{"compound": "a-InGaO (In:Ga = 1:5)", "system": "Ga atom (bonded to 6 O at 1.94 to 2.15 Å), quenched structure 7, no defects", "method": "r2SCAN with semicore states", "remark": "such values missed their lab check; a learned potential made the glass", "⁷¹Ga quadrupolar coupling constant C_Q [MHz]": 11.3}
{"compound": "a-GaZnO (Ga:Zn = 2:1)", "system": "Ga atom (bonded to 4 O at 1.80 to 1.92 Å), quenched structure 6, no defects", "method": "r2SCAN with semicore states", "remark": "such values missed their lab check; a learned potential made the glass", "⁷¹Ga quadrupolar coupling constant C_Q [MHz]": -25.3}
{"compound": "a-Ga2O3", "system": "Ga atom (bonded to 5 O; to 6 O without the defect; 3.26 Å from the defect) at interstitial H (charge -1; as a hydroxyl; nearest metals Ga at 2.5 Å, Ga at 2.5 Å, Ga at 2.7 Å, Ga at 2.9 Å and Ga at 3.1 Å)", "method": "LAK on r2SCAN geometries", "remark": "such values missed their lab check; a learned potential made the glass; metals trap two of the electrons", "⁷¹Ga quadrupolar coupling constant C_Q [MHz]": -6.6}
{"compound": "a-GaZnO (Ga:Zn = 5:1)", "system": "Ga atom (bonded to 4 O at 1.82 to 1.96 Å), quenched structure 6, no defects", "method": "LAK on r2SCAN geometries", "remark": "such values missed their lab check; a learned potential made the glass", "⁷¹Ga quadrupolar coupling constant C_Q [MHz]": -33.0}
{"compound": "amorphous In-Ga-Zn-O (In:Ga:Zn = 1:4:1)", "system": "Ga atom (neighbours O at 1.82, 1.82, 1.88 and 1.91 Å; nearest metal Ga at 2.83 Å; 2.61 Å from the defect) at interstitial H (charge +1; as a hydroxyl; nearest metals Zn at 2.4 Å, Ga at 2.6 Å, In at 2.7 Å, Ga at 2.9 Å and Ga at 3.3 Å)", "method": "LAK on r2SCAN geometries", "remark": "such values missed their lab check; a learned potential made the glass", "⁷¹Ga quadrupolar coupling constant C_Q [MHz]": -21.4, "η (EFG)": 0.56}
{"compound": "amorphous In-Ga oxide (In:Ga = 1:2)", "system": "Ga atom (bonded to 4 O; 2.89 Å from the defect) at interstitial H (charge -1; as H on metal; nearest metals Ga at 1.6 Å, Ga at 2.0 Å, Ga at 2.9 Å, Ga at 3.0 Å and In at 3.1 Å)", "method": "HSE06 on r2SCAN geometries", "remark": "such values missed their lab check; a learned potential made the glass; usually not the lowest form at this charge", "⁷¹Ga quadrupolar coupling constant C_Q [MHz]": 14.4}
{"compound": "a-GaZnO (Ga:Zn = 1:1)", "system": "Ga atom (bonded to 4 O; 3.47 Å from the defect) at an O vacancy holding two H (charge +2; as one H on metal and a hydroxyl; the missing O was bonded to 2 Ga and 1 Zn; nearest metals Ga at 1.9 Å, Ga at 1.9 Å, Ga at 3.5 Å, Zn at 3.8 Å and Ga at 3.8 Å)", "method": "r²SCAN", "remark": "such values missed their lab check; a learned potential made the glass; includes a lasting rearrangement of the glass", "⁷¹Ga quadrupolar coupling constant C_Q [MHz]": 12.0, "η (EFG)": 0.48}